1. monoclinic Sb$_{3}$Se$_{4}$ [C2/m], nanosheet, 1L: BEEF-vdW formation energy per atom -0.16 eV per atom